Computed values

LiBa$_2$InO$_4$ [I$\bar{4}$, no. 82]; HSE06; theoretical minimum vertical gap between the valence and conduction bands: 4.13 eV
HgAs [Pbca]; r²SCAN; theoretical minimum vertical gap between the valence and conduction bands: 0.85 eV
Sr2OTe [I-42d]; HSE06; theoretical minimum vertical gap between the valence and conduction bands: 3.23 eV; mass density: 4.60 g/cc; energy relative to competing phases: 143 meV/atom
LiTlSO$_4$ [P6$_3$, no. 173]; HSE06; theoretical minimum vertical gap between the valence and conduction bands: 6.08 eV; mass density: 4.73 g/cc; energy relative to competing phases: -7 meV/atom